[r2SCAN meta-GGA] rhombohedral cesium lead trifluoride: Pb s-orbital contribution to the top of the valence band = 36 %
[r2SCAN meta-GGA] NaSbSe2 (space group C2/c): mass density = 4.59 g cm⁻³, energy relative to the most stable decomposition products = -57 meV/atom, cohesive energy E_c = 2.93 eV/atom [lab value: NaSbSe2 (β, NaCl type, high-temperature modification, Fm-3m): density = 4.68 g/cm³ (directly measured, not X-ray density)]